First-principles data

At the r2SCAN+rVV10 shifted to the HSE06 gap level, trigonal NaLiPuBr<sub>6</sub> (space group P-31c, No. 163) shows a long-wavelength limit of the optical refractive index n<sub>∞</sub> of 1.94, a high-frequency dielectric constant ε<sub>∞</sub> of 3.77, a real part of the complex refractive index at 589 nm of 2.17, a Δn (long-wavelength limit) of 0.025, a birefringence at a wavelength of 589 nm of 0.179 and a threshold energy for direct absorption of 1 per micrometer of 2.12 eV.
At the r2SCAN shifted to the HSE06 gap level, ZnTaNbO6 (space group P21212) shows a long-wavelength limit of the optical refractive index n<sub>∞</sub> of 2.16, a high-frequency dielectric constant ε<sub>∞</sub> of 4.67, a real part of the complex refractive index at 589 nm of 2.21, a Δn (long-wavelength limit) of 0.079, a birefringence at a wavelength of 589 nm of 0.085 and a reciprocal dispersive power of 31.
At the r2SCAN shifted to the HSE06 gap with spin–orbit coupling level, monoclinic K<sub>3</sub>BiBr<sub>6</sub> (space group P2<sub>1</sub>/c, No. 14) shows a long-wavelength limit of the optical refractive index n<sub>∞</sub> of 1.91, a high-frequency dielectric constant ε<sub>∞</sub> of 3.67, a real part of the complex refractive index at 589 nm of 2.02, a Δn (long-wavelength limit) of 0.009, a birefringence at a wavelength of 589 nm of 0.010 and a reciprocal dispersive power of 10.
At the r2SCAN+rVV10 shifted to the HSE06 gap level, cubic Cs<sub>2</sub>MgGeBr<sub>6</sub> (space group Fm-3m, No. 225) shows a long-wavelength limit of the optical refractive index n<sub>∞</sub> of 2.01, a high-frequency dielectric constant ε<sub>∞</sub> of 4.05, a real part of the complex refractive index at 589 nm of 2.10, a reciprocal dispersive power of 14, a threshold energy for direct absorption of 1 per micrometer of 3.57 eV and a computed excess of the optical onset over the energy gap of 0.45 eV.
According to r2SCAN+rVV10 shifted to the HSE06 gap, tetragonal FrAuSe<sub>2</sub> (space group P4/mbm, No. 127) has a long-wavelength limit of the optical refractive index n<sub>∞</sub> of 2.62, a high-frequency dielectric constant ε<sub>∞</sub> of 6.87, a real part of the complex refractive index at 589 nm of 3.22, a Δn (long-wavelength limit) of 0.806, a birefringence at a wavelength of 589 nm of 1.526 and a threshold energy for direct absorption of 1 per micrometer of 2.08 eV.
At the r2SCAN shifted to the HSE06 gap level, ZnGa2GeN4 (space group I-42m) shows a long-wavelength limit of the optical refractive index n<sub>∞</sub> of 2.25, a high-frequency dielectric constant ε<sub>∞</sub> of 5.04, a real part of the complex refractive index at 589 nm of 2.32, a Δn (long-wavelength limit) of 0.002, a birefringence at a wavelength of 589 nm of 0.005 and a reciprocal dispersive power of 19.
According to r2SCAN+rVV10 shifted to the HSE06 gap, monoclinic C<sub>15</sub>H<sub>15</sub>BrN<sub>4</sub> (space group P2<sub>1</sub>/m, No. 11) has a long-wavelength limit of the optical refractive index n<sub>∞</sub> of 1.80, a high-frequency dielectric constant ε<sub>∞</sub> of 3.23, a real part of the complex refractive index at 589 nm of 1.85, a Δn (long-wavelength limit) of 0.374, a birefringence at a wavelength of 589 nm of 0.428 and a reciprocal dispersive power of 21.
According to r2SCAN shifted to the HSE06 gap, wadeite-type Rb<sub>2</sub>HfSi<sub>3</sub>O<sub>9</sub> has a long-wavelength limit of the optical refractive index n<sub>∞</sub> of 1.63, a high-frequency dielectric constant ε<sub>∞</sub> of 2.67, a real part of the complex refractive index at 589 nm of 1.65, a Δn (long-wavelength limit) of 0.023, a birefringence at a wavelength of 589 nm of 0.024 and a reciprocal dispersive power of 67.
At the r2SCAN+rVV10 shifted to the HSE06 gap level, rhombohedral TlInAl<sub>2</sub>Cl<sub>8</sub> (space group R-3, No. 148) shows a long-wavelength limit of the optical refractive index n<sub>∞</sub> of 1.80, a high-frequency dielectric constant ε<sub>∞</sub> of 3.24, a real part of the complex refractive index at 589 nm of 1.84, a Δn (long-wavelength limit) of 0.011, a birefringence at a wavelength of 589 nm of 0.012 and a reciprocal dispersive power of 29.
According to r2SCAN+U shifted to the HSE06 gap, tetragonal SrMg<sub>30</sub>NiO<sub>32</sub> (space group P4/mmm, No. 123) has a long-wavelength limit of the optical refractive index n<sub>∞</sub> of 1.70, a high-frequency dielectric constant ε<sub>∞</sub> of 2.90, a real part of the complex refractive index at 589 nm of 1.72, a Δn (long-wavelength limit) of 0.000, a birefringence at a wavelength of 589 nm of 0.000 and a reciprocal dispersive power of 64.
According to r2SCAN+rVV10 shifted to the HSE06 gap, FrLiTe (space group P4/nmm) has a long-wavelength limit of the optical refractive index n<sub>∞</sub> of 2.21, a high-frequency dielectric constant ε<sub>∞</sub> of 4.87, a real part of the complex refractive index at 589 nm of 2.37, a Δn (long-wavelength limit) of 0.024, a birefringence at a wavelength of 589 nm of 0.040 and a threshold energy for direct absorption of 1 per micrometer of 2.79 eV.
At the r2SCAN shifted to the HSE06 gap level, LaBi7Ti6O24 (space group P1) shows a long-wavelength limit of the optical refractive index n<sub>∞</sub> of 2.34, a high-frequency dielectric constant ε<sub>∞</sub> of 5.49, a real part of the complex refractive index at 589 nm of 2.42, a Δn (long-wavelength limit) of 0.050, a birefringence at a wavelength of 589 nm of 0.059 and a reciprocal dispersive power of 24.
According to r2SCAN+rVV10 shifted to the HSE06 gap, tetragonal ordered Cd<sub>0.5</sub>Zn<sub>0.5</sub>Te (space group P-4m2, No. 115) has a long-wavelength limit of the optical refractive index n<sub>∞</sub> of 2.71, a high-frequency dielectric constant ε<sub>∞</sub> of 7.35, a real part of the complex refractive index at 589 nm of 3.07, a Δn (long-wavelength limit) of 0.011, a birefringence at a wavelength of 589 nm of 0.039 and a threshold energy for direct absorption of 1 per micrometer of 1.88 eV.
According to r2SCAN shifted to the HSE06 gap, trigonal NaGd(SO<sub>4</sub>)<sub>2</sub>·H<sub>2</sub>O (space group P3<sub>2</sub>21, No. 154) has a long-wavelength limit of the optical refractive index n<sub>∞</sub> of 1.56, a high-frequency dielectric constant ε<sub>∞</sub> of 2.45, a real part of the complex refractive index at 589 nm of 1.57, a Δn (long-wavelength limit) of 0.030, a birefringence at a wavelength of 589 nm of 0.031 and a reciprocal dispersive power of 100.
According to r2SCAN shifted to the HSE06 gap, tetragonal zinc titanium nitride (space group I-42d, No. 122) has a long-wavelength limit of the optical refractive index n<sub>∞</sub> of 2.60, a high-frequency dielectric constant ε<sub>∞</sub> of 6.78, a real part of the complex refractive index at 589 nm of 2.75, a Δn (long-wavelength limit) of 0.063, a birefringence at a wavelength of 589 nm of 0.078 and a reciprocal dispersive power of 15.
At the r2SCAN+rVV10 shifted to the HSE06 gap level, monoclinic Cs<sub>3</sub>HoEr<sub>2</sub>Te<sub>6</sub> (space group C2/m, No. 12) shows a long-wavelength limit of the optical refractive index n<sub>∞</sub> of 2.47, a high-frequency dielectric constant ε<sub>∞</sub> of 6.10, a real part of the complex refractive index at 589 nm of 2.74, a Δn (long-wavelength limit) of 0.102, a birefringence at a wavelength of 589 nm of 0.187 and a threshold energy for direct absorption of 1 per micrometer of 2.86 eV.
At the r2SCAN+rVV10 shifted to the HSE06 gap level, monoclinic NH<sub>4</sub>(H<sub>3</sub>PO<sub>4</sub>)(H<sub>2</sub>PO<sub>4</sub>) (space group P2<sub>1</sub>/c, No. 14) shows a long-wavelength limit of the optical refractive index n<sub>∞</sub> of 1.52, a high-frequency dielectric constant ε<sub>∞</sub> of 2.30, a real part of the complex refractive index at 589 nm of 1.53, a Δn (long-wavelength limit) of 0.055, a birefringence at a wavelength of 589 nm of 0.056 and a reciprocal dispersive power of 90.
According to r2SCAN shifted to the HSE06 gap, xenotime-type scandium orthophosphate has a long-wavelength limit of the optical refractive index n<sub>∞</sub> of 1.81, a high-frequency dielectric constant ε<sub>∞</sub> of 3.26, a real part of the complex refractive index at 589 nm of 1.83, a Δn (long-wavelength limit) of 0.097, a birefringence at a wavelength of 589 nm of 0.101 and a reciprocal dispersive power of 56.
At the r2SCAN+rVV10 shifted to the HSE06 gap level, monoclinic CsRbAu<sub>2</sub>ZrTe<sub>4</sub> (space group P2, No. 3) shows a long-wavelength limit of the optical refractive index n<sub>∞</sub> of 2.71, a high-frequency dielectric constant ε<sub>∞</sub> of 7.35, a real part of the complex refractive index at 589 nm of 3.27, a Δn (long-wavelength limit) of 0.080, a birefringence at a wavelength of 589 nm of 0.091 and a threshold energy for direct absorption of 1 per micrometer of 2.14 eV.
At the r2SCAN+rVV10 shifted to the HSE06 gap level, monoclinic TlNiSbS<sub>3</sub> (space group P2<sub>1</sub>/m, No. 11) shows a long-wavelength limit of the optical refractive index n<sub>∞</sub> of 3.50, a high-frequency dielectric constant ε<sub>∞</sub> of 12.3, a real part of the complex refractive index at 589 nm of 3.00, a Δn (long-wavelength limit) of 1.344, a birefringence at a wavelength of 589 nm of 0.746 and a threshold energy for direct absorption of 1 per micrometer of 0.84 eV.
According to r2SCAN+U shifted to the HSE06 gap, orthorhombic manganese orthostannate (space group Imma, No. 74) has a long-wavelength limit of the optical refractive index n<sub>∞</sub> of 1.95, a high-frequency dielectric constant ε<sub>∞</sub> of 3.81, a real part of the complex refractive index at 589 nm of 2.01, a Δn (long-wavelength limit) of 0.037, a birefringence at a wavelength of 589 nm of 0.033 and a threshold energy for direct absorption of 1 per micrometer of 2.65 eV.
At the r2SCAN shifted to the HSE06 gap level, monoclinic Na<sub>3</sub>YSc<sub>2</sub>Se<sub>6</sub> (space group C2/m, No. 12) shows a long-wavelength limit of the optical refractive index n<sub>∞</sub> of 2.43, a high-frequency dielectric constant ε<sub>∞</sub> of 5.88, a real part of the complex refractive index at 589 nm of 2.62, a Δn (long-wavelength limit) of 0.168, a birefringence at a wavelength of 589 nm of 0.249 and a threshold energy for direct absorption of 1 per micrometer of 3.11 eV.
According to r2SCAN+U shifted to the HSE06 gap, monoclinic InTaVO<sub>6</sub> (space group C2/c, No. 15) has a long-wavelength limit of the optical refractive index n<sub>∞</sub> of 2.19, a high-frequency dielectric constant ε<sub>∞</sub> of 4.80, a real part of the complex refractive index at 589 nm of 2.28, a Δn (long-wavelength limit) of 0.213, a birefringence at a wavelength of 589 nm of 0.230 and a threshold energy for direct absorption of 1 per micrometer of 2.62 eV.
According to r2SCAN shifted to the HSE06 gap, LiPSeS2 (space group C2/m) has a long-wavelength limit of the optical refractive index n<sub>∞</sub> of 2.39, a high-frequency dielectric constant ε<sub>∞</sub> of 5.69, a real part of the complex refractive index at 589 nm of 2.57, a Δn (long-wavelength limit) of 0.257, a birefringence at a wavelength of 589 nm of 0.317 and a threshold energy for direct absorption of 1 per micrometer of 2.69 eV.
At the r2SCAN shifted to the HSE06 gap with spin–orbit coupling level, Sr2BiSbO6 (space group C2/m) shows a long-wavelength limit of the optical refractive index n<sub>∞</sub> of 2.13, a high-frequency dielectric constant ε<sub>∞</sub> of 4.56, a real part of the complex refractive index at 589 nm of 2.23, a Δn (long-wavelength limit) of 0.056, a birefringence at a wavelength of 589 nm of 0.064 and a reciprocal dispersive power of 15.
According to r2SCAN shifted to the HSE06 gap, monoclinic Ca<sub>2</sub>(OH)<sub>2</sub>IBr (space group Cm, No. 8) has a long-wavelength limit of the optical refractive index n<sub>∞</sub> of 1.79, a high-frequency dielectric constant ε<sub>∞</sub> of 3.19, a real part of the complex refractive index at 589 nm of 1.82, a Δn (long-wavelength limit) of 0.024, a birefringence at a wavelength of 589 nm of 0.028 and a reciprocal dispersive power of 32.
According to r2SCAN+rVV10 shifted to the HSE06 gap, PtSe2F (space group P-1) has a long-wavelength limit of the optical refractive index n<sub>∞</sub> of 3.44, a high-frequency dielectric constant ε<sub>∞</sub> of 11.9, a real part of the complex refractive index at 589 nm of 4.42, a Δn (long-wavelength limit) of 0.919, a birefringence at a wavelength of 589 nm of 1.174 and a threshold energy for direct absorption of 1 per micrometer of 1.35 eV.
According to r2SCAN+U shifted to the HSE06 gap, monoclinic Ba<sub>2</sub>Mn(HPO<sub>4</sub>)<sub>2</sub>(H<sub>2</sub>PO<sub>4</sub>)<sub>2</sub> (space group P2<sub>1</sub>/c, No. 14) has a long-wavelength limit of the optical refractive index n<sub>∞</sub> of 1.63, a high-frequency dielectric constant ε<sub>∞</sub> of 2.65, a real part of the complex refractive index at 589 nm of 1.64, a Δn (long-wavelength limit) of 0.034, a birefringence at a wavelength of 589 nm of 0.035 and a reciprocal dispersive power of 77.
At the r2SCAN+rVV10 shifted to the HSE06 gap level, monoclinic CsRbSiOSeS (space group C2/m, No. 12) shows a long-wavelength limit of the optical refractive index n<sub>∞</sub> of 1.82, a high-frequency dielectric constant ε<sub>∞</sub> of 3.32, a real part of the complex refractive index at 589 nm of 1.87, a Δn (long-wavelength limit) of 0.173, a birefringence at a wavelength of 589 nm of 0.200 and a reciprocal dispersive power of 25.
At the r2SCAN+rVV10 shifted to the HSE06 gap level, K6GaP5 (space group Pmmn) shows a long-wavelength limit of the optical refractive index n<sub>∞</sub> of 2.37, a high-frequency dielectric constant ε<sub>∞</sub> of 5.63, a real part of the complex refractive index at 589 nm of 2.59, a Δn (long-wavelength limit) of 0.470, a birefringence at a wavelength of 589 nm of 0.822 and a threshold energy for direct absorption of 1 per micrometer of 1.42 eV.
At the r2SCAN shifted to the HSE06 gap level, rhombohedral Sr<sub>3</sub>HoRhO<sub>6</sub> (space group R-3c, No. 167) shows a long-wavelength limit of the optical refractive index n<sub>∞</sub> of 2.03, a high-frequency dielectric constant ε<sub>∞</sub> of 4.13, a real part of the complex refractive index at 589 nm of 2.08, a Δn (long-wavelength limit) of 0.113, a birefringence at a wavelength of 589 nm of 0.126 and a reciprocal dispersive power of 30.
According to r2SCAN shifted to the HSE06 gap, CsRuF5 (space group C2/c) has a long-wavelength limit of the optical refractive index n<sub>∞</sub> of 1.66, a high-frequency dielectric constant ε<sub>∞</sub> of 2.77, a real part of the complex refractive index at 589 nm of 1.73, a Δn (long-wavelength limit) of 0.129, a birefringence at a wavelength of 589 nm of 0.240 and a threshold energy for direct absorption of 1 per micrometer of 2.53 eV.